Computed values

At the r2SCAN molecular dynamics level, one impact of a neutral 50 eV Ar atom on α-quartz SiO2(0001) with 9.7 geminal silanols per nm² after substituting F for 9.7 OH per nm² (incident along the normal, aimed at a point 0.1 Å from the highest Si atom, on a line that passes 0.91 Å from F 1.3 Å above the top and 0.10 Å from Si at the top, slab at 0 K, depths below the host's highest atom, negative above it) (remark: one trajectory, not a mean) shows a kinetic energy of the slab (at 307.5 fs) of 13.27 eV and a kinetic energy of the slab (at 347.8 fs) of 11.90 eV.